Calculated properties

When ThRh2Si2 (I4/mmm) (+2.4% biaxial strain in the (100) plane, other dimensions held) is calculated with r2SCAN, the average nearest-neighbor distance is 2.589 Å, the minimum first-shell coordination distance d_min of Si is 2.435 Å and the maximum distance from Si to its first-shell neighbors is 2.572 Å.

When ScInAl2O6 (R3) (on the lattice of ScTiAl2O6) is calculated with PBEsol, the average nearest-neighbor distance is 1.900 Å and the average distance from the In site to its 6 nearest neighbors is 2.174 Å.

We ran PBEsol on HfN (Fm-3m) (on the lattice of HfC) and found that its average nearest-neighbor distance is 2.302 Å and its average distance from the N site to its 6 nearest neighbors is 2.302 Å.

When a 2D sheet of SrBi2O4 (+0.75% biaxial strain in its plane) is calculated with PBE, the average nearest-neighbor distance is 2.148 Å, the thickness t measured between outermost atomic centres is 6.433 Å, the minimum first-shell coordination distance d_min of Bi is 2.042 Å and the maximum distance from Bi to its first-shell neighbors is 2.307 Å.

We ran PBE on InAl4AsSb4 (R3m) (on the lattice of InGa4AsSb4) and found that its average nearest-neighbor distance is 2.655 Å and its average distance from the Al site to its 4 nearest neighbors is 2.669 Å.

We ran PBE on TiO2 (Pca21) (on the lattice of HfO2) and found that its average nearest-neighbor distance is 1.875 Å and its average distance from the Ti site to its 7 nearest neighbors is 2.158 Å.

When NiAl (R-3m) (+1.6% biaxial strain in the (0001) plane, other dimensions held) is calculated with PBE, the average nearest-neighbor distance is 2.525 Å, the minimum first-shell coordination distance d_min of Al is 2.525 Å and the maximum distance from Al to its first-shell neighbors is 2.775 Å.

We ran PBEsol on a 2D sheet of Nb3S5Se and found that its average nearest-neighbor distance is 2.466 Å, its thickness t measured between outermost atomic centres is 3.288 Å, its lattice parameter a is 3.319 Å, its lattice parameter b is 17.26 Å and its average distance from the Nb site to its 6 nearest neighbors is 2.481 Å.

When a 2D sheet of GeBiSbS4 (+1% uniaxial strain in its plane, at right angles to a shortest lattice vector) is calculated with rev-vdW-DF2, the average nearest-neighbor distance is 2.676 Å, the thickness t measured between outermost atomic centres is 10.08 Å, the minimum first-shell coordination distance d_min of S is 2.519 Å, the maximum distance from S to its first-shell neighbors is 3.148 Å and the in-plane strain perpendicular to the loading direction is -0.285 %.

We ran PBE on Pd2NiSi6 (P-3m1) (on the lattice of Co2NiSi6) and found that its average nearest-neighbor distance is 2.290 Å and its average distance from the Pd site to its 8 nearest neighbors is 2.364 Å.

We ran PBEsol on a 2D sheet of ordered WS1.5Se0.5 (on the lattice of Ti2S3Se) and found that its average nearest-neighbor distance is 2.448 Å, its thickness t measured between outermost atomic centres is 3.189 Å and its average distance from the W site to its 6 nearest neighbors is 2.463 Å.

We ran PBEsol on a 2D sheet of AsSbSTe2 and found that its average nearest-neighbor distance is 2.779 Å, its thickness t measured between outermost atomic centres is 6.878 Å, its lattice parameter a is 3.986 Å and its average distance from the As site to its 6 nearest neighbors is 2.876 Å.

When ordered In0.5Ga0.5Sb (P3m1) (-3% biaxial strain in the (0001) plane, other dimensions held) is calculated with PBE, the average nearest-neighbor distance is 2.696 Å, the minimum first-shell coordination distance d_min of Sb is 2.666 Å and the maximum distance from Sb to its first-shell neighbors is 2.833 Å.

We ran PBEsol on TiNbO4 (I-4m2) (+4.5% uniaxial strain along [001], other dimensions held) and found that its average nearest-neighbor distance is 2.004 Å, its minimum first-shell coordination distance d_min of Nb is 2.001 Å and its maximum distance from Nb to its first-shell neighbors is 2.030 Å.

We ran PBEsol on Co2Cu3Al2 (R3m) (+1% biaxial strain in the (0001) plane, other dimensions held) and found that its average nearest-neighbor distance is 2.512 Å, its minimum first-shell coordination distance d_min of Co is 2.433 Å and its maximum distance from Co to its first-shell neighbors is 2.636 Å.

When Ba4AlSn3 (Pmm2) (+3.6% biaxial strain in the (001) plane, other dimensions held) is calculated with PBE, the average nearest-neighbor distance is 3.374 Å, the minimum first-shell coordination distance d_min of Sn is 2.948 Å and the maximum distance from Sn to its first-shell neighbors is 3.048 Å.